{"compound": "unpassivated θ-TaN(0001), Ta-terminated", "system": "ordered monolayer of the carboxylic acid C13H26O2 (R-COOH → RCOO* + ½ H2, R = dodecyl), 3.84 × 10¹⁴ molecules/cm², 2 per cell", "method": "optB88-vdW on rev-vdW-DF2 geometries", "remark": "not checked against measurements; noisy by about 0.05 eV", "work function Φ of the uncoated substrate [eV]": 5.26}
{"compound": "bare Al(111)", "system": "ordered monolayer of the alcohol C10H5F17O (R-OH → RO* + ½ H2, R = 1H,1H,2H,2H-perfluorodecyl), 3.63 molecules per nm², 1 per cell", "method": "BEEF-vdW on rev-vdW-DF2 geometries", "remark": "not checked against measurements", "work function Φ of the uncoated substrate [eV]": 4.28}
{"compound": "bare RuO2(110) surface", "system": "ordered monolayer of the phosphonic acid C8H19O3P (R-PO(OH)2 → RPO3H* + H*, R = octyl, H* on a surface anion), 2.55 × 10¹⁴ molecules/cm², 1 per cell", "method": "optB88-vdW on rev-vdW-DF2 geometries", "remark": "not checked against measurements; r2SCAN+rVV10's magnetism here may be an artefact; noisy by about 0.05 eV", "work function Φ of the uncoated substrate [eV]": 5.75}